Calculations on an extra Pd atom in amorphous Ti42Si8N50 (relaxed from the largest voids, mean over sites) with RPBE on r2SCAN geometries (remark: the same calculation in r2SCAN missed its lab check; a learned potential made the glass; an estimate, as the glass settled further at some sites; the glass settled further at some sites; single hops understate the barrier to diffusion) yield a solution energy at the easiest hop's saddle against bulk Pd of 1.50 eV.
With PBEsol on r2SCAN geometries, we obtain for an extra Y atom in amorphous W39Si23N38 (relaxed from the largest voids, mean over sites) (remark: the same calculation in r2SCAN missed its lab check; a learned potential made the glass; an estimate, as the glass settled further at some sites; a lower path may be missing; the glass settled further at some sites; single hops understate the barrier to diffusion) a solution energy at the easiest hop's saddle against bulk Y of 0.04 eV.
Calculations on Hf interstitial in a-Cu50Ta50 (inserted into the largest voids, then relaxed, average over sites) with RPBE on r2SCAN geometries (remark: not checked against measurements; a learned potential made the glass; some hops end in hardly any well) yield a solution energy at the easiest hop's saddle against bulk Hf of 1.69 eV.
Calculations on Hf interstitial in a-W39Si23N38 (inserted into the largest voids, then relaxed, average over sites) with DFT (r2SCAN) (remark: this method missed its lab check; a learned potential made the glass; the glass settled further at some sites; other atoms move most in some hops; some hops don't start from their lowest state; an estimate, as the glass settled further at some sites; single hops understate the barrier to diffusion) yield a solution energy at the easiest hop's saddle against bulk Hf of -0.05 eV.
With DFT (r2SCAN), we obtain for an extra Cu atom in amorphous TaC (relaxed from the largest voids, mean over sites) (remark: this method missed its lab check; a learned potential made the glass; other atoms move most in some hops; an estimate, as the glass settled further at some sites; the glass settled further at some sites; single hops understate the barrier to diffusion) a solution energy at the easiest hop's saddle against bulk Cu of 1.28 eV.
With PBEsol on r2SCAN geometries, we obtain for Pt interstitial in a-MoN (inserted into the largest voids, then relaxed, average over sites) (remark: the same calculation in r2SCAN missed its lab check; a learned potential made the glass; an estimate, as the glass settled further at some sites; other atoms move most in some hops; single hops understate the barrier to diffusion) a solution energy at the easiest hop's saddle against bulk Pt of 1.95 eV.